{"formula": "Sn3InAu4", "sg": "Pmm2", "xc": "r2SCAN meta-GGA", "near-Fermi-level density of states (DOS, window half-width ≈ 0.2 eV) [states/eV per atom]": 0.311}
{"formula": "GaIn2Hf", "sg": "I-4m2", "case": "on the lattice of HfIn2Al", "xc": "GGA-PBEsol", "near-Fermi-level density of states (DOS, window half-width ≈ 0.2 eV) [states/eV per atom]": 0.329, "mean carrier speed at the Fermi energy [10⁵ m/s]": 6.918}
{"formula": "B2 MnNi", "sg": "Pm-3m", "case": "+1.6% uniaxial strain along [110], other dimensions held", "xc": "HSEsol", "near-Fermi-level density of states (DOS, window half-width ≈ 0.2 eV) [states/eV per atom]": 0.130, "spin polarization around the Fermi energy [%]": 100, "highest spin magnetic moment among all atomic sites [μB]": 4.042, "total energy per atom referenced to zero strain [meV atom⁻¹]": 2.511, "uniaxial stress σ (positive in tension) [GPa]": 4.282}
{"formula": "NiNb2", "sg": "I4/mcm", "case": "+0.8% biaxial strain in the (100) plane", "xc": "DFT-LDA", "near-Fermi-level density of states (DOS, window half-width ≈ 0.2 eV) [states/eV per atom]": 1.224}
{"formula": "InZn2PdBa", "sg": "Imm2", "case": "at 2 GPa", "xc": "GGA-PBEsol", "near-Fermi-level density of states (DOS, window half-width ≈ 0.2 eV) [states/eV per atom]": 0.542}
{"formula": "FeTi4", "sg": "I4/m", "case": "at 6 GPa", "xc": "AM05", "near-Fermi-level density of states (DOS, window half-width ≈ 0.2 eV) [states/eV per atom]": 1.243}
{"formula": "ZnRu2V", "sg": "Fm-3m", "case": "at 10 GPa", "xc": "SCAN", "near-Fermi-level density of states (DOS, window half-width ≈ 0.2 eV) [states/eV per atom]": 0.767, "mean carrier speed at the Fermi energy [10⁵ m/s]": 3.604}
{"formula": "tungsten hemiboride", "sg": "I4/mcm", "case": "+3% uniaxial strain along [100]", "xc": "WC", "near-Fermi-level density of states (DOS, window half-width ≈ 0.2 eV) [states/eV per atom]": 0.597}
{"formula": "Mo2RuCu", "sg": "Cmmm", "case": "on the lattice of Ta2RuCu", "xc": "r2SCAN+D3(BJ)", "near-Fermi-level density of states (DOS, window half-width ≈ 0.2 eV) [states/eV per atom]": 0.836, "mean carrier speed at the Fermi energy [10⁵ m/s]": 3.769}
{"formula": "ZrCuGe", "sg": "P-62m", "xc": "r2SCAN meta-GGA", "near-Fermi-level density of states (DOS, window half-width ≈ 0.2 eV) [states/eV per atom]": 0.555}
{"formula": "orthorhombic nickel monogermanide", "sg": "Pnma", "case": "-2% uniaxial strain along [001]", "xc": "r2SCAN+rVV10", "near-Fermi-level density of states (DOS, window half-width ≈ 0.2 eV) [states/eV per atom]": 0.273, "total energy per atom referenced to zero strain [meV atom⁻¹]": 2.112, "uniaxial stress σ (positive in tension) [GPa]": -2.544}
{"formula": "Cu2RuSc2", "sg": "I4/mmm", "xc": "GGA-PBEsol", "near-Fermi-level density of states (DOS, window half-width ≈ 0.2 eV) [states/eV per atom]": 0.414, "modulus of rigidity (Hill average) [GPa]": 61.23, "E_VRH [GPa]": 158.6, "elastic stiffness coefficient c11 [GPa]": 213.7, "elastic stiffness coefficient c12 [GPa]": 91.13, "elastic stiffness coefficient c13 [GPa]": 89.56}
{"formula": "Pd2Hf", "sg": "P6/mmm", "xc": "N12", "near-Fermi-level density of states (DOS, window half-width ≈ 0.2 eV) [states/eV per atom]": 0.785, "mean carrier speed at the Fermi energy [10⁵ m/s]": 5.196}
{"formula": "ZrPSe", "sg": "Immm", "xc": "r2SCAN meta-GGA", "near-Fermi-level density of states (DOS, window half-width ≈ 0.2 eV) [states/eV per atom]": 0.173}
{"formula": "LaCu2Zn2", "sg": "I4/mmm", "xc": "GGA-PBEsol", "near-Fermi-level density of states (DOS, window half-width ≈ 0.2 eV) [states/eV per atom]": 0.659, "modulus of rigidity (Hill average) [GPa]": 21.00, "E_VRH [GPa]": 58.81, "elastic stiffness coefficient c11 [GPa]": 121.8, "elastic stiffness coefficient c12 [GPa]": 84.60, "elastic stiffness coefficient c13 [GPa]": 92.18}
{"formula": "PbGa2PdCa", "sg": "I4mm", "xc": "HSE03", "near-Fermi-level density of states (DOS, window half-width ≈ 0.2 eV) [states/eV per atom]": 0.256}
{"formula": "Sn2Mg", "sg": "C2/m", "case": "on the lattice of InSn2", "xc": "DFT-LDA", "near-Fermi-level density of states (DOS, window half-width ≈ 0.2 eV) [states/eV per atom]": 0.516, "mean carrier speed at the Fermi energy [10⁵ m/s]": 10.20}
{"formula": "SnGdN", "sg": "P4/nmm", "xc": "WC", "near-Fermi-level density of states (DOS, window half-width ≈ 0.2 eV) [states/eV per atom]": 0.482, "spin polarization around the Fermi energy [%]": 19.12, "highest spin magnetic moment among all atomic sites [μB]": 6.799}
{"formula": "IrO2", "sg": "P42/mnm", "case": "-1% uniaxial strain along [110]", "xc": "r2SCAN meta-GGA", "near-Fermi-level density of states (DOS, window half-width ≈ 0.2 eV) [states/eV per atom]": 0.473, "ħω_p (directional average) [eV]": 3.917, "direction-averaged resistivity scaling figure of merit (ρ0λ) [10⁻¹⁶ Ω m²]": 11.97, "total energy per atom referenced to zero strain [meV atom⁻¹]": 1.578, "uniaxial stress σ (positive in tension) [GPa]": -4.894}
{"formula": "In2PSb", "sg": "R3m", "xc": "v2-sregTM", "near-Fermi-level density of states (DOS, window half-width ≈ 0.2 eV) [states/eV per atom]": 0.037}
{"formula": "AlOsMn", "sg": "P4/nmm", "case": "+1% uniaxial strain along [100]", "xc": "LDA (VWN)", "near-Fermi-level density of states (DOS, window half-width ≈ 0.2 eV) [states/eV per atom]": 0.920}
{"formula": "Hf2Pt2ZnHg", "sg": "C2/m", "case": "-0.8% biaxial strain in the (001) plane", "xc": "r2SCAN meta-GGA", "near-Fermi-level density of states (DOS, window half-width ≈ 0.2 eV) [states/eV per atom]": 0.334, "total energy per atom referenced to zero strain [meV atom⁻¹]": 2.061, "avg. in-plane stress (+ = tension) [GPa]": -2.255}
{"formula": "CuAu2Mg3", "sg": "Cmmm", "xc": "DFT-LDA", "near-Fermi-level density of states (DOS, window half-width ≈ 0.2 eV) [states/eV per atom]": 0.276}
{"formula": "In5RuLu", "sg": "P4/mmm", "xc": "HISS+SOC", "near-Fermi-level density of states (DOS, window half-width ≈ 0.2 eV) [states/eV per atom]": 0.296}